Relaxed structures from a DFT study of the (42-61) twin boundary in WC-type TaN

They can include metastable forms and reference structures, such as a clean host or a free molecule. Learned potentials proposed many of the starting structures, and made any amorphous part.

One form of the boundary (54 N and 54 Ta atoms), relaxed in r2SCAN:
108
Lattice="6.4738 0 0 -3.1438 7.0195 0 0 0 26.4623" pbc="T T T"
Ta 5.728 0.154 0.132
N 5.106 2.292 0.052
N 2.539 3.509 0.53
Ta 3.156 1.372 0.606
N -0.037 4.732 1.01
Ta 0.583 2.595 1.064
N -2.597 5.945 1.483
Ta 4.489 3.815 1.564
N 4.435 0.145 1.953
Ta 1.919 5.036 2.039
N 1.881 1.361 2.404
Ta -0.649 6.236 2.527
Ta -0.089 0.449 2.949
N -0.718 2.592 2.894
N 3.218 3.817 3.379
Ta 3.827 1.669 3.455
Ta 1.249 2.902 3.856
N 0.638 5.026 3.892
N -1.906 6.207 4.353
Ta -1.329 4.065 4.475
N 5.046 0.443 4.819
Ta 2.592 5.336 4.942
N 2.563 1.655 5.184
Ta 0.045 6.568 5.409
Ta 0.589 0.79 5.646
N -0.035 2.798 5.686
N 3.777 3.992 6.156
Ta 4.405 2.034 6.485
Ta 1.818 3.17 6.612
N 3.368 6.526 7.136
N -0.468 5.396 7.678
Ta 1.947 0.352 7.874
Ta 1.444 6.21 8.099
N 2.037 4.168 8.317
Ta 4.047 4.944 8.429
N 4.741 2.874 8.553
N 0.841 1.715 9.145
Ta 0.118 3.8 9.126
N 3.402 0.442 9.512
Ta 2.772 2.596 9.56
N 2.781 6.253 9.946
Ta 5.338 1.356 9.993
N -1.121 5.016 10.436
Ta 1.401 0.133 10.554
N 1.459 3.808 10.929
Ta 0.844 5.95 10.989
N 4.036 2.583 11.377
Ta 3.411 4.724 11.441
N 0.122 1.362 11.877
Ta -0.496 3.503 11.937
N 2.701 0.148 12.345
Ta 2.08 2.288 12.416
N 2.126 5.953 12.808
Ta 4.651 1.071 12.886
N -1.776 4.728 13.283
Ta -2.398 6.866 13.363
N 0.791 3.511 13.761
Ta 0.174 5.648 13.837
N 3.367 2.288 14.241
Ta 2.747 4.424 14.295
N 5.927 1.074 14.714
Ta -1.159 3.205 14.795
N -1.105 6.875 15.184
Ta 1.411 1.983 15.27
N 1.449 5.659 15.635
Ta 3.979 0.784 15.758
N 4.048 4.427 16.126
Ta 3.419 6.571 16.18
N 0.112 3.202 16.61
Ta -0.497 5.35 16.686
N 2.692 1.994 17.124
Ta 2.081 4.118 17.087
N 5.236 0.812 17.584
Ta 4.659 2.955 17.706
N -1.716 6.576 18.05
Ta 0.738 1.684 18.173
N 0.767 5.364 18.415
Ta 3.285 0.451 18.64
N 3.365 4.221 18.917
Ta 2.741 6.23 18.877
N -0.447 3.027 19.387
Ta -1.075 4.986 19.716
Ta 1.512 3.849 19.843
N -0.038 0.494 20.367
N 3.798 1.624 20.909
Ta 1.383 6.668 21.105
Ta 1.886 0.809 21.33
N 1.293 2.852 21.548
Ta -0.717 2.076 21.66
N -1.411 4.146 21.784
Ta 3.212 3.22 22.357
N 2.489 5.305 22.376
N -0.072 6.578 22.743
Ta 0.558 4.424 22.791
N 0.549 0.766 23.177
Ta -2.008 5.664 23.225
N 4.451 2.004 23.667
Ta 1.929 6.887 23.785
Ta 2.486 1.07 24.22
N 1.871 3.212 24.16
N -0.706 4.436 24.608
Ta -0.081 2.295 24.672
N 3.208 5.657 25.108
Ta 3.826 3.517 25.168
Ta 1.25 4.732 25.647
N 0.629 6.871 25.576
N 1.204 1.067 26.039
Ta -1.321 5.949 26.117

One form of the boundary (106 N and 106 Ta atoms), relaxed in r2SCAN:
212
Lattice="9.6176 -7.0195 0 3.33 7.0195 0 0 0 26.1918" pbc="T T T"
N 8.268 -4.777 0.041
N 5.114 2.246 0.047
Ta 5.738 0.111 0.121
Ta 12.215 0.106 0.13
N 5.697 -3.555 0.51
N 2.544 3.46 0.534
Ta 3.163 1.327 0.612
Ta 9.646 1.327 0.584
N 9.599 -2.335 0.997
Ta 7.066 2.551 1.048
N 6.446 4.687 0.999
Ta 10.213 -4.479 1.083
Ta 7.647 -3.246 1.539
N 7.031 -1.118 1.457
N 3.878 5.908 1.482
Ta 4.492 3.762 1.56
N 4.442 0.105 1.943
N 10.942 0.103 1.938
Ta 5.072 -2.027 2.017
Ta 11.557 -2.025 2.05
N 1.876 1.31 2.445
N 8.365 1.318 2.372
Ta 2.497 -0.828 2.515
Ta 8.986 -0.824 2.491
N 8.929 -4.477 2.894
Ta 6.391 0.409 2.919
N 5.76 2.543 2.877
Ta 9.555 -6.637 3.036
N 6.365 -3.242 3.343
Ta 10.32 1.625 3.42
N 3.213 3.757 3.378
Ta 3.825 1.62 3.486
Ta 7.741 2.859 3.822
Ta 10.865 -4.171 3.884
N 3.789 -2.043 3.863
N 10.282 -2.029 3.859
N 1.271 -0.926 4.291
N 7.729 -0.851 4.305
Ta 8.305 -2.984 4.433
Ta 5.153 4.038 4.435
N 5.055 0.399 4.784
N 11.513 0.418 4.764
Ta 5.759 -1.725 4.909
Ta 2.651 5.372 4.951
N 9.065 1.607 5.138
Ta 9.695 -0.477 5.344
Ta 3.19 -0.529 5.355
N 2.597 1.582 5.395
Ta 7.074 0.758 5.581
N 9.557 -4.116 5.658
N 6.47 2.763 5.672
N 6.946 -3.087 6.11
N 3.778 4.036 6.148
Ta 7.728 -5.058 6.386
Ta 4.434 2.059 6.469
Ta 1.751 3.202 6.522
Ta 8.351 3.097 6.559
N 6.531 -0.548 7.027
N 2.634 -1.491 7.435
N 9.17 -1.619 7.562
Ta 1.965 0.507 7.579
Ta 8.441 0.35 7.777
Ta 4.584 -0.769 7.964
Ta 11.057 -0.796 7.993
N 5.173 -2.826 8.203
N 2.031 4.216 8.212
Ta 7.189 -2.076 8.306
Ta 4.043 5.027 8.306
N 4.727 2.932 8.445
N 7.895 -4.119 8.45
Ta 9.737 -3.174 9.01
N 0.851 1.784 8.967
N 7.306 1.764 8.995
Ta 6.581 3.846 8.985
N 3.321 0.482 9.316
N 9.876 0.487 9.406
Ta 9.238 2.626 9.449
Ta 2.764 2.652 9.426
Ta 8.484 -5.624 9.833
N 5.902 -0.721 9.806
N 12.414 -0.727 9.788
Ta 5.323 1.403 9.831
N 8.486 -1.962 10.313
N 5.336 5.075 10.273
Ta 1.394 0.191 10.365
Ta 7.861 0.175 10.424
N 4.584 -3.167 10.787
N 11.071 -3.164 10.808
Ta 3.967 -1.02 10.834
Ta 10.453 -1.028 10.866
N 7.175 -4.395 11.244
N 4.019 2.632 11.234
Ta 6.543 -2.249 11.302
Ta 3.404 4.78 11.309
N 9.737 -5.613 11.723
N 6.581 1.408 11.727
Ta 9.113 -3.475 11.807
Ta 5.964 3.547 11.786
N 2.682 0.198 12.185
N 9.169 0.189 12.211
Ta 2.066 2.332 12.28
Ta 8.542 2.331 12.277
N 5.253 -1.02 12.654
N 11.737 -1.022 12.677
Ta 4.637 1.115 12.73
Ta 11.12 1.115 12.748
N 7.834 -2.246 13.143
N 4.68 4.777 13.137
Ta 0.733 -0.106 13.226
Ta 7.21 -0.111 13.217
N 10.404 -3.46 13.63
N 7.251 3.555 13.606
Ta 3.301 -1.327 13.68
Ta 9.785 -1.327 13.708
N 6.501 -4.687 14.095
Ta 5.881 -2.551 14.144
N 3.348 2.335 14.093
Ta 2.735 4.479 14.179
N 9.069 -5.908 14.578
N 5.916 1.118 14.553
Ta 5.301 3.246 14.635
Ta 8.455 -3.762 14.656
N 2.005 -0.103 15.034
N 8.506 -0.105 15.039
Ta 1.39 2.025 15.146
Ta 7.875 2.027 15.113
N 4.583 -1.318 15.468
N 11.072 -1.31 15.541
Ta 3.962 0.824 15.587
Ta 10.451 0.828 15.61
N 7.188 -2.543 15.973
Ta 6.557 -0.409 16.015
N 4.019 4.477 15.99
Ta 3.393 6.637 16.132
N 6.582 3.242 16.439
N 9.735 -3.757 16.474
Ta 2.627 -1.625 16.516
Ta 9.123 -1.62 16.582
Ta 5.206 -2.859 16.918
N 2.666 2.029 16.955
N 9.159 2.043 16.959
Ta 2.082 4.171 16.98
N 5.219 0.851 17.401
N 11.677 0.926 17.386
Ta 7.794 -4.038 17.531
Ta 4.643 2.984 17.529
N 1.435 -0.418 17.86
N 7.893 -0.399 17.88
Ta 10.297 -5.372 18.047
Ta 7.188 1.725 18.005
N 3.883 -1.607 18.234
Ta 3.253 0.477 18.44
N 10.351 -1.582 18.491
Ta 9.757 0.529 18.451
Ta 5.874 -0.758 18.677
N 6.477 -2.763 18.767
N 3.391 4.116 18.754
N 9.169 -4.036 19.244
N 6.002 3.087 19.205
Ta 5.219 5.058 19.482
Ta 11.197 -3.202 19.617
Ta 8.514 -2.059 19.564
Ta 4.597 -3.097 19.655
N 6.417 0.548 20.123
N 10.314 1.491 20.531
Ta 10.982 -0.507 20.675
N 3.778 1.619 20.658
Ta 4.507 -0.35 20.873
Ta 1.891 0.796 21.089
Ta 8.364 0.769 21.06
N 10.916 -4.216 21.308
N 7.775 2.826 21.299
Ta 8.905 -5.027 21.402
Ta 5.758 2.076 21.402
N 8.22 -2.932 21.541
N 5.053 4.119 21.546
Ta 6.367 -3.846 22.08
N 5.641 -1.764 22.091
N 12.097 -1.784 22.063
Ta 3.211 3.174 22.106
N 9.627 -0.482 22.412
Ta 10.184 -2.652 22.522
Ta 3.71 -2.626 22.545
N 3.071 -0.487 22.502
Ta 7.625 -1.403 22.927
N 0.534 0.727 22.884
N 7.046 0.721 22.901
Ta 4.464 5.624 22.929
N 7.612 -5.075 23.369
N 4.462 1.962 23.409
Ta 5.087 -0.175 23.52
Ta 11.554 -0.191 23.461
Ta 8.98 1.02 23.93
N 1.877 3.164 23.904
N 8.364 3.167 23.883
Ta 2.495 1.028 23.962
N 8.928 -2.632 24.33
N 5.773 4.395 24.34
Ta 9.544 -4.78 24.405
Ta 6.405 2.249 24.398
N 6.367 -1.408 24.823
N 3.211 5.613 24.819
Ta 6.984 -3.547 24.882
Ta 3.835 3.475 24.903
N 3.778 -0.189 25.307
N 10.266 -0.198 25.281
Ta 4.405 -2.331 25.373
Ta 10.882 -2.332 25.375
N 7.694 1.02 25.75
Ta 1.827 -1.115 25.844
Ta 8.31 -1.115 25.826
N 1.211 1.022 25.773

One form of the boundary (56 N and 56 Ta atoms), relaxed in r2SCAN:
112
Lattice="6.4738 0 0 -3.1438 7.0195 0 0 0 27.5439" pbc="T T T"
N 5.012 2.148 0.042
Ta 5.631 0.008 0.117
N 2.436 3.367 0.506
Ta 3.057 1.228 0.581
N -0.137 4.585 0.972
Ta 0.49 2.449 1.061
Ta 4.387 3.668 1.525
N 3.771 5.807 1.457
N 4.343 0.005 1.934
Ta 1.817 4.89 2.007
N 1.775 1.226 2.404
Ta -0.752 6.111 2.474
N -0.793 2.434 2.876
Ta 6.296 0.305 2.977
N 3.092 3.667 3.34
Ta 3.725 1.522 3.436
N 0.536 4.878 3.804
Ta 1.16 2.749 3.905
Ta -1.433 3.949 4.333
N -2.035 6.114 4.314
N 5.018 0.299 4.834
Ta 2.474 5.154 4.892
N 2.459 1.55 5.224
Ta -0.081 6.431 5.327
Ta 0.569 0.613 5.845
N -0.124 2.672 5.762
N 3.762 3.834 6.11
Ta 4.335 1.809 6.344
N 1.112 5.165 6.504
Ta 1.802 3.135 6.825
Ta -0.828 4.265 7.01
N 3.329 6.821 7.668
Ta 1.976 0.474 8.243
N -0.497 5.522 8.502
Ta 1.486 6.247 8.462
N 2.195 4.217 8.7
N 4.816 3.156 9.047
Ta 4.071 5.148 9.249
N 0.965 1.797 9.631
Ta 0.265 3.909 9.648
N 3.519 0.582 9.933
Ta 2.865 2.708 10.01
Ta 5.44 1.515 10.489
N 2.839 6.409 10.493
N -1.031 5.164 11.026
Ta 1.513 0.29 11.065
N 1.563 3.941 11.45
Ta 0.937 6.093 11.491
N 4.142 2.707 11.869
Ta 3.496 4.862 12.002
N 0.218 1.506 12.374
Ta -0.396 3.639 12.457
N 2.804 0.294 12.854
Ta 2.184 2.43 12.924
N 2.218 6.096 13.334
Ta 4.75 1.207 13.388
N -1.682 4.871 13.814
Ta -2.301 7.012 13.889
N 0.894 3.652 14.278
Ta 0.273 5.791 14.353
N 3.467 2.434 14.744
Ta 2.84 4.57 14.833
N -0.441 1.213 15.229
Ta -1.057 3.351 15.297
N -1.013 7.015 15.706
Ta 1.513 2.129 15.779
Ta 4.082 0.909 16.246
N 1.555 5.794 16.176
N 4.123 4.585 16.648
Ta -2.966 6.715 16.749
N 0.238 3.352 17.112
Ta -0.395 5.498 17.208
N 2.794 2.141 17.576
Ta 2.17 4.271 17.676
N 5.365 0.906 18.086
Ta 4.763 3.07 18.105
N -1.688 6.72 18.606
Ta 0.856 1.866 18.664
N 0.871 5.469 18.996
Ta 3.411 0.588 19.098
N 3.454 4.347 19.534
Ta 2.761 6.406 19.617
N -0.432 3.185 19.881
Ta -1.005 5.211 20.116
N 2.218 1.855 20.276
Ta 1.528 3.884 20.597
Ta 4.158 2.754 20.782
N 0.001 0.198 21.44
Ta 1.354 6.545 22.015
Ta 1.844 0.772 22.234
N 3.827 1.498 22.274
N 1.135 2.803 22.472
N -1.486 3.863 22.819
Ta -0.741 1.871 23.021
Ta 3.065 3.111 23.42
N 2.365 5.223 23.403
N -0.189 6.437 23.705
Ta 0.465 4.311 23.782
N 0.491 0.61 24.265
Ta -2.11 5.505 24.261
N 4.361 1.856 24.798
Ta 1.817 6.729 24.837
N 1.767 3.078 25.222
Ta 2.393 0.926 25.263
N -0.812 4.312 25.641
Ta -0.166 2.157 25.774
N 3.112 5.514 26.146
Ta 3.726 3.38 26.229
N 0.526 6.726 26.626
Ta 1.146 4.59 26.696
N 1.112 0.924 27.106
Ta -1.42 5.812 27.16

The cleaved cell (54 N and 54 Ta atoms, net moment 0.1 μB), relaxed in r2SCAN:
108
Lattice="6.4738 0 0 -3.1438 7.0195 0 0 0 39.4599" pbc="T T F"
N 3.385 6.494 6.867
Ta 1.742 0.25 7.276
N -0.48 5.427 7.367
Ta 1.473 6.173 7.72
N 2.086 4.166 7.827
Ta 4.03 4.941 8.186
N 4.707 2.946 8.268
N 0.88 1.68 8.625
Ta 0.15 3.806 8.635
N 3.395 0.465 9.026
Ta 2.761 2.617 9.127
N 2.777 6.247 9.546
Ta 5.336 1.403 9.569
N -1.111 5.025 10.028
Ta 1.424 0.152 10.087
N 1.454 3.804 10.488
Ta 0.848 5.958 10.553
N 4.034 2.581 10.96
Ta 3.408 4.725 11.039
N 0.128 1.371 11.421
Ta -0.491 3.509 11.503
N 2.706 0.156 11.904
Ta 2.08 2.288 11.98
N 2.125 5.959 12.381
Ta 4.653 1.073 12.455
N -1.771 4.734 12.857
Ta -2.394 6.874 12.927
N 0.794 3.516 13.326
Ta 0.176 5.655 13.404
N 3.369 2.291 13.81
Ta 2.749 4.428 13.868
N 5.931 1.079 14.278
Ta -1.155 3.209 14.363
Ta 1.413 1.987 14.836
N -1.103 6.88 14.75
N 1.452 5.663 15.203
Ta 3.982 0.787 15.326
N 4.05 4.431 15.693
Ta 3.422 6.575 15.747
N 0.114 3.206 16.176
Ta -0.494 5.354 16.254
N 2.694 1.996 16.69
Ta 2.084 4.121 16.655
N 5.239 0.815 17.149
Ta 4.661 2.956 17.274
N -1.714 6.58 17.616
Ta 0.742 1.687 17.741
N 0.77 5.367 17.981
Ta 3.288 0.455 18.209
Ta 2.743 6.233 18.445
N 3.367 4.224 18.483
N -0.444 3.03 18.953
Ta -1.074 4.989 19.282
Ta 1.515 3.852 19.411
N -0.036 0.496 19.936
N 3.8 1.626 20.478
Ta 1.384 6.669 20.673
Ta 1.888 0.812 20.898
N 1.295 2.853 21.116
Ta -0.716 2.076 21.231
N -1.409 4.148 21.351
Ta 3.214 3.222 21.924
N 2.491 5.307 21.944
N -0.07 6.58 22.311
Ta 0.561 4.426 22.358
N 0.551 0.768 22.745
Ta -2.006 5.665 22.793
N 4.454 2.005 23.234
Ta 1.932 6.889 23.353
N 1.873 3.214 23.728
Ta 2.488 1.071 23.788
Ta -0.079 2.297 24.241
N -0.704 4.439 24.175
Ta 3.829 3.519 24.735
N 3.211 5.659 24.676
N 0.631 6.874 25.142
Ta 1.252 4.732 25.215
N 1.205 1.068 25.608
Ta -1.319 5.952 25.684
N 5.109 2.292 26.081
Ta 5.732 0.156 26.164
Ta 3.157 1.373 26.631
N 2.539 3.507 26.558
N -0.035 4.729 27.036
Ta 0.584 2.592 27.097
N -2.597 5.947 27.517
Ta 4.492 3.814 27.591
N 4.444 0.147 27.981
Ta 1.918 5.033 28.055
N 1.873 1.361 28.445
Ta -0.648 6.243 28.552
N -0.707 2.586 28.924
Ta -0.081 0.441 29.013
N 3.208 3.812 29.383
Ta 3.822 1.672 29.467
Ta 1.238 2.878 29.915
N 0.645 5.027 29.883
N -1.907 6.244 30.395
Ta -1.311 4.11 30.502
N 5.111 0.43 30.826
Ta 2.589 5.301 30.925
N 2.503 1.679 31.262
Ta 0.04 6.563 31.383
N -0.041 2.786 31.739
Ta 0.583 0.772 31.825
N 3.742 3.935 32.133
Ta 4.438 2.001 32.232
Ta 1.844 3.26 32.593

The cleaved cell (54 N and 54 Ta atoms, net moment 3.2 μB), relaxed in r2SCAN:
108
Lattice="6.4738 0 0 -3.1438 7.0195 0 0 0 39.4599" pbc="T T F"
Ta 5.799 1.494 6.924
N 3.413 6.629 6.914
Ta 1.999 0.352 7.314
N -0.458 5.443 7.327
N 2.139 4.182 7.797
Ta 1.487 6.188 7.784
N 4.752 2.905 8.163
Ta 4.048 5.005 8.171
N 0.756 1.678 8.584
Ta 0.174 3.835 8.644
N 3.352 0.456 9.077
Ta 2.745 2.618 9.078
N 2.779 6.245 9.584
Ta 5.302 1.384 9.656
N -1.127 5.027 10.019
Ta 1.406 0.159 10.103
N 1.444 3.804 10.49
Ta 0.824 5.953 10.591
N 4.013 2.6 10.965
Ta 3.399 4.729 11.039
N 0.119 1.379 11.449
Ta -0.504 3.517 11.521
N 2.682 0.163 11.926
Ta 2.067 2.297 11.986
N 2.113 5.959 12.398
Ta 4.633 1.077 12.48
N -1.789 4.738 12.867
Ta -2.41 6.875 12.945
N 0.778 3.517 13.34
Ta 0.159 5.655 13.423
N 3.35 2.295 13.822
Ta 2.732 4.429 13.882
N 5.915 1.08 14.294
Ta -1.173 3.212 14.379
N -1.121 6.882 14.766
Ta 1.396 1.989 14.85
N 1.435 5.664 15.218
Ta 3.964 0.789 15.343
N 4.032 4.433 15.707
Ta 3.405 6.576 15.763
N 0.097 3.207 16.19
Ta -0.512 5.355 16.27
N 2.675 1.997 16.703
Ta 2.066 4.121 16.67
N 5.222 0.814 17.164
Ta 4.642 2.955 17.288
N -1.733 6.58 17.63
Ta 0.723 1.686 17.756
N 0.752 5.366 17.995
Ta 3.271 0.455 18.224
N 3.347 4.223 18.497
Ta 2.724 6.233 18.46
N -0.464 3.027 18.969
Ta -1.091 4.988 19.298
Ta 1.496 3.849 19.425
N -0.054 0.494 19.95
N 3.78 1.626 20.496
Ta 1.364 6.667 20.688
Ta 1.869 0.811 20.914
N 1.276 2.852 21.132
Ta -0.735 2.075 21.244
N -1.429 4.146 21.365
Ta 3.195 3.221 21.941
N 2.47 5.306 21.96
N -0.09 6.579 22.327
Ta 0.54 4.425 22.374
N 0.531 0.767 22.761
Ta -2.026 5.664 22.81
N 4.433 2.004 23.251
Ta 1.911 6.887 23.367
N 1.853 3.212 23.744
Ta 2.468 1.07 23.805
N -0.726 4.436 24.191
Ta -0.099 2.295 24.256
N 3.191 5.657 24.691
Ta 3.808 3.516 24.753
Ta 1.231 4.73 25.228
N 0.608 6.873 25.158
N 1.186 1.064 25.623
Ta -1.34 5.947 25.702
N 5.087 2.292 26.101
Ta 5.709 0.156 26.174
N 2.523 3.506 26.572
Ta 3.138 1.373 26.656
Ta 0.564 2.591 27.107
N -0.063 4.727 27.053
N -2.614 5.94 27.526
Ta 4.474 3.806 27.631
N 4.414 0.154 27.991
Ta 1.894 5.028 28.053
N 1.864 1.361 28.451
Ta -0.674 6.236 28.567
Ta -0.11 0.438 29.002
N -0.732 2.587 28.957
N 3.2 3.803 29.402
Ta 3.811 1.671 29.522
Ta 1.226 2.885 29.911
N 0.618 5.025 29.896
N -1.948 6.249 30.392
Ta -1.314 4.061 30.703
N 5.082 0.37 30.788
Ta 2.565 5.315 30.876
N 2.405 1.651 31.268
Ta 0.003 6.594 31.309
Ta 0.477 0.839 31.73
N 0.087 2.859 31.763
N 3.742 4.07 32.177
Ta 2.026 3.273 32.546
